| Crystal | Symmetry | Case | Theory | Remark | Result |
|---|---|---|---|---|---|
| Ta₃Ru₈Al₅ | P4/mmm, tetragonal | - | r2SCAN meta-GGA | - | formation energy -0.80 eV per atom |
| (011̄2) In₃Te₂ surface | R3̄m, rhombohedral | - | r2SCAN+rVV10 | - | surface energy 0.44 J/m² |
| Zr2NbSi2 | P4/mbm | (111) surface | r2SCAN meta-GGA | - | work function 4.11 eV |
| Ru₃Rh | P3̄m1, trigonal | - | r2SCAN meta-GGA | - | formation energy 0.02 eV per atom |
| AcWO4Cl | C2/m | - | r2SCAN meta-GGA | - | volume 21.2 Å³ per atom |
| ScZrFe₄ | F4̄3m, cubic | - | r2SCAN meta-GGA | - | largest atomic moment 2.51 μB; magnetisation 0.92 T; size of the spin polarisation at Fermi level 19 %; lead of parallel spins over the best other order 177 meV per magnetic atom |
| Ca₃MgGa₆O₁₂(O₂) | R3m, rhombohedral | - | HSE06 hybrid DFT | - | magnetic moment 0.00 μB per atom |
| HfMoB4 | Immm | - | r2SCAN meta-GGA | - | density 9.49 g/cm³; energy above competing phases 72 meV/atom; cohesive energy 6.81 eV/atom; states at Fermi level 0.24 per eV per atom |
| (001) NiCuH surface | P4/mmm, tetragonal | - | r2SCAN meta-GGA | on the Cu side of (001), next to Cu | barrier to splitting gaseous H2 in r2SCAN 0.25 eV; transition-state energy for splitting H2 in r2SCAN 0.25 eV; energy of H2's fragments side by side in r2SCAN -0.72 eV |
| Pd₁₉Tl₅ | P4/mmm, tetragonal | - | r2SCAN meta-GGA | - | bulk modulus 154 GPa |
| RhInSb | F4̄3m, cubic | - | r2SCAN meta-GGA | - | formation energy -0.43 eV per atom |
| CaMg₂Zr₃N₆ | P3̄m1, trigonal | - | r2SCAN meta-GGA | - | shear modulus 131 GPa; Young's modulus 318 GPa |
| (100) FeSiAsP surface | Pnma, orthorhombic | without spin polarization | r2SCAN meta-GGA | - | ionization energy 5.33 eV |
| CoRuPd | R3̄m, rhombohedral | - | r2SCAN meta-GGA | the magnetic order is undecided | largest atomic moment 1.89 μB; magnetisation 0.00 T; size of the spin polarisation at Fermi level 0.00 %; lead of parallel spins over the best other order -4 meV per magnetic atom |
| Pd₃Se₄ | Fd3̄m, cubic | neutral Se monovacancy | r2SCAN meta-GGA | - | change of the net moment by a vacancy 0.00 μB |
| TlFe(CO₃)(SeO₃) | P1, triclinic | - | r2SCAN+U+rVV10 | - | density 5.43 g/cm³; energy above competing phases 15 meV/atom |
| Cs₃YI₆ | P2₁/c, monoclinic | - | PBE0 | - | calculated band gap 5.28 eV |
| ordered Ga₀.₅Al₀.₅O | Pna2₁, orthorhombic | - | r2SCAN meta-GGA | - | calculated least direct gap 0.82 eV; calculated band gap with spin-orbit coupling 0.81 eV |
| YIr | Cmcm, orthorhombic | - | r2SCAN meta-GGA | - | magnetic moment 0.00 μB per atom |
| YNiGa3Ge | I4mm | (101) surface, no spin | r2SCAN meta-GGA | - | surface energy 1.03 J/m² |
| B₄AsP₃ | P6₃mc, hexagonal | - | HSE06 hybrid DFT | - | calculated least direct gap 1.58 eV; calculated band gap with spin-orbit coupling 1.54 eV |
| ordered Sr₀.₅Ca₀.₅SO₄ | Pmmn, orthorhombic | - | HSE06 hybrid DFT | - | magnetic moment 0.00 μB per atom |
| ScHf₆TaGe₁₆ | P1, triclinic | - | r2SCAN meta-GGA | - | formation energy -0.44 eV per atom |
| Ca₂TiO₃ | P6₃/mmc, hexagonal | - | r2SCAN meta-GGA | - | density 4.05 g/cm³; cohesive energy 5.82 eV/atom |